Computed values

According to DFT (r2SCAN), Sc₄In₂O₉ in P3̄c1 has a mean atomic volume of 12.1 Å3/atom.